Simulation summary

* monoclinic HfO2 (P21/c), Nb on Hf's site, charge -1, spin 1, about C1 symmetry, nucleus: Hf with 7 O at 2.04 to 2.27 Å, 3.41 Å from the atom with the most spin, mean of 2 alike: DFT-HSE06 (remark: hardly checked against measurements for such a metal; the isotropic part lacks core polarization) isotropic ¹⁷⁷Hf hyperfine coupling a 5.66 MHz, axial ¹⁷⁷Hf hyperfine coupling b (A∥ = a + 2b) -0.15 MHz